Computed values

[DD-r2SCANH with spin-orbit coupling] pyrochlore Hg2Ta2O7: calculated band gap = 2.27 eV [experiment: band gap = 1.8 eV (n-type electrode)]
[r2SCANh] Ti15Sn4OsO40 [P-1, triclinic]: calculated band gap = 1.35 eV
[DFT (r2SCAN)] Hf15TiO9N15 [R3, rhombohedral]: calculated band gap = 1.04 eV
[HSE06+D3] CaSc2Se4 [R-3m, rhombohedral]: calculated band gap = 2.03 eV
[HSEsol] Be2GaGe2N5 [Cmc2_1, orthorhombic]: calculated band gap = 3.84 eV
[hybrid DFT (HSE06)] SrLuGaSiO6 [P2_1/c, monoclinic]: calculated band gap = 5.88 eV
[DFT (r2SCAN)] Ru3Rh [R-3m, rhombohedral]: calculated band gap = 0.00 eV
[hybrid DFT (HSE06)] Al2(CO3)3 [P6_3/m, hexagonal]: calculated band gap = 7.29 eV